Simulation summary

Compound  Space group  Theory  Magnetic moment [μ_B/atom]
V5Pt  C2/m  r2SCAN  0.00
Pd3 Ta2  I4/mmm, #139  r2SCAN  0.00
Hf2WSi2  P4/mbm  r2SCAN  0.00
Cd1 Hf1  P4/nmm, #129  r2SCAN  0.00